Computed values

| compound | space group | case | theory | remark | log10 of the sulfur solubility (atoms per host atom) at 100 °C | log10 of the sulfur solubility (atoms per host atom) at 400 °C | log10 of the sulfur solubility (atoms per host atom) at 800 °C |
|---|---|---|---|---|---|---|---|
| W | Im-3m, no. 229 | one sulfur atom captured by a single vacancy, exposed to S2 gas at 1 bar, equilibrium vacancy population, compound formation suppressed | RPBE on rescaled r2SCAN geometries | not checked against measurements | -31.2 | -18.9 | -13.1 |
| Al3Sc | Pm-3m | interstitial S, under 1 bar each of H2S and H2, if no compound forms | r2SCAN+rVV10 on rescaled r2SCAN geometries | not checked against measurements | -30.2 | -17.5 | -11.5 |